crystal	space group	system	theory	remark	result
(001) AgIn4 surface	I4/m	7.3 Å thick film	r2SCAN+SOC	doubtful: the cell's symmetry or starting geometry may have kept it from a lower structure	density of states within about 0.2 eV of the Fermi level 0.452 states/eV per atom
Pt2PdSe6	P-31m	two-dimensional structure, 2-layer-thick film	rev-vdW-DF2	-	density of states within about 0.2 eV of the Fermi level 0.375 states/eV per atom
TiPtAu	P4/nmm	(110) surface, 9.5 Å film	DFT-r2SCAN	doubtful	density of states within about 0.2 eV of the Fermi level 0.578 states/eV per atom
(100) MgY2Ga2 surface	P4/mbm	7.3 Å thick film	DFT-r2SCAN	doubtful	density of states within about 0.2 eV of the Fermi level 0.913 states/eV per atom
CoSeS	P3m1	-	LDA (VWN)	-	density of states within about 0.2 eV of the Fermi level 0.676 states/eV per atom; mean Fermi velocity 3.762 10⁵ m/s
Sr5AgO6	C2/m	(010) surface, 15.8 Å film	DFT-PBEsol	-	density of states within about 0.2 eV of the Fermi level 0.260 states/eV per atom
(10-10) La6IrSn2 surface	P-62m	14.7 Å thick film	HISS	-	density of states within about 0.2 eV of the Fermi level 0.816 states/eV per atom
Fe2Co2Ge	-	slab cut parallel to the (0001) plane, thickness: approx. 12 Å, indexing: ordered cell, substitution: Ru for outermost Fe	DFT (LDA)	-	density of states within about 0.2 eV of the Fermi level 1.036 states/eV per atom; spin polarisation near the Fermi level -39.35 %; largest spin moment on one atom 2.286 μB
(100) Ni4ZnAl surface	C2/m	11.5 Å thick film	GAM	-	density of states within about 0.2 eV of the Fermi level 0.879 states/eV per atom
(100) Ta6Nb surface	C2/m	5.1 Å thick film	HSE03	-	density of states within about 0.2 eV of the Fermi level 0.964 states/eV per atom
(001) HfTiBi surface	Pnma	9.1 Å thick film	rev-vdW-DF2	-	density of states within about 0.2 eV of the Fermi level 1.028 states/eV per atom
(010) Ru3NiAl6 surface	Amm2	6.5 Å thick film	DFT (LDA)	-	density of states within about 0.2 eV of the Fermi level 0.607 states/eV per atom